r²SCAN+U fit to orders, Monte Carlo predicts that Co2OF3 (space group #4) has a T_N from exchange constants fitted to spin-configuration energies of 204 K. r2SCAN gives Ba2SiTe4 (space group P21/m) an enthalpy of formation of -1.25 eV/atom. r²SCAN+U predicts that CoGaAlO4 (space group #74) has a volume of 10.0 Å³ per atom. r²SCAN+rVV10 predicts that TlEuSe2 (space group #166) has a highest magnetic moment on any atom of 6.48 μ_B, a saturation magnetization of 0.00 T, a Fermi-level spin polarization magnitude of 0.0 % and an energy advantage of parallel spin alignment over the best alternative arrangement of -14 meV per magnetic atom. HSEsol predicts that CsCdAuS2 (space group #67) has an enthalpy of formation of -0.82 eV/atom. r2SCAN gives LiMn2Ge (space group #63) a calculated energy band gap of 0.00 eV. r2SCAN predicts that LiGdAl4 (space group F-43m) has a highest magnetic moment on any atom of 7.24 μ_B, a saturation magnetization of 0.00 T, a Fermi-level spin polarization magnitude of 0.0 % and an energy advantage of parallel spin alignment over the best alternative arrangement of -6 meV per magnetic atom. PBE gives TlIn3Cl4 (space group #221) an enthalpy of formation of -0.89 eV/atom. PBEsol predicts that Ti6AlGeH2 (space group Fm-3m) has a volume of 12.9 Å³ per atom. r2SCAN gives MnRuAl2 (space group Fm-3m) an elastic shear modulus of 53 GPa and a modulus of elasticity in tension of 142 GPa. PBE gives Eu3O3Br2 (space group #166) a mass per unit volume of 6.28 g/cm3, an energy relative to competing phases of -23 meV atom⁻¹, a crystal binding energy relative to isolated atoms of 4.90 eV/atom and a N(EF) of 2.44 per eV per atom. PBE predicts that rock-salt ZrS (space group Fm-3m) has a mass per unit volume of 5.73 g/cm3, an energy relative to competing phases of 270 meV atom⁻¹, a crystal binding energy relative to isolated atoms of 6.02 eV/atom and a N(EF) of 0.69 per eV per atom. r²SCAN+rVV10 gives SOF2 (space group #4) an enthalpy of formation of -1.65 eV/atom. r²SCAN+rVV10 gives EuB2S4 (space group #97) a mass per unit volume of 3.85 g/cm3, an energy relative to competing phases of -20 meV atom⁻¹ and a crystal binding energy relative to isolated atoms of 4.99 eV/atom. r²SCANh gives Pb4Y3F17 (space group #148) a volume of 13.8 Å³ per atom. PBE predicts that L12 Pd3Cu has an enthalpy of formation of -0.07 eV/atom. r2SCAN gives Gd3Sc2S7 (space group #12) a relative contribution of sulfur p orbitals to the density of states at the Fermi energy of 8 %. r²SCAN+U gives MnGe2F6 (space group C2/c) a net magnetization of 0.00 μB/atom. r²SCAN+rVV10 gives Mg(HF)2(BF4)2 (space group #14) an enthalpy of formation of -2.88 eV/atom. r²SCAN+rVV10 predicts that NaLiS (space group #215) (metal: Na) has an onset voltage of reduction relative to sodium of 0.00 V, a gravimetric sodium storage capacity in the initial reduction step of 0 mAh/g, an oxidation potential vs. Na metal of 1.89 V and a first-step Na extraction capacity of 216 mAh/g. PBE gives Y2Se3 (space group #70) a calculated energy band gap of 1.35 eV. HSE06 predicts that Cs2SF6 (space group Pc) has a calculated Eg (direct) of 6.61 eV. r²SCAN with spin-orbit coupling gives AgAuF4 (space group C2/m) a VB-edge spin splitting Δv from r2SCAN of 0.000 meV, a r2SCAN Rashba coefficient αR at the valence band maximum of 0.00 eV Å, a r2SCAN spin splitting at the conduction band minimum of 0.000 meV, a r2SCAN Rashba coefficient αR at the CBM of 0.00 eV Å and a r2SCAN VBM valley splitting of 0.000 meV. an optimally tuned hybrid (PBE-based, with a spin-orbit correction) predicts that CdGeN2 (space group #122) has an excess of the minimum direct energy gap over Eg as predicted by the optimally tuned hybrid of 0.00 eV. HSE06 gives Rb4N5(N3)I2 (space group #38) a calculated Eg (direct) of 4.40 eV. r²SCAN+rVV10 gives NaMnSe2 (space group #156) a volume of 24.5 Å³ per atom. r²SCAN+U+rVV10 predicts that Cs3Mn2F9 (space group #8) (remark: the magnetic order is undecided) has a highest magnetic moment on any atom of 3.21 μ_B, a saturation magnetization of 0.36 T and an energy advantage of parallel spin alignment over the best alternative arrangement of 0.0 meV per magnetic atom. r2SCAN predicts that CuFeS2 (space group #42) has a max. AM spin splitting of 0.37 eV, an average altermagnetic (AM) splitting of opposite-spin bands of 0.076 eV and an energy gain of the most stable altermagnetic configuration over the lowest non-altermagnetic one of 21.8 meV per magnetic atom. r2SCAN predicts that YGaWO6 (space group #149) has a volume of 12.2 Å³ per atom. r2SCAN predicts that Ti2O3(SO4) (space group #43) has a net magnetization of 0.00 μB/atom. r²SCAN+rVV10 predicts that MgMnS2 (space group #166) has a highest magnetic moment on any atom of 4.36 μ_B, a saturation magnetization of 0.00 T and an energy advantage of parallel spin alignment over the best alternative arrangement of -28 meV per magnetic atom. r²SCAN+U predicts that K3NiO2(O2) (space group #2) has a net magnetization of 0.12 μB/atom.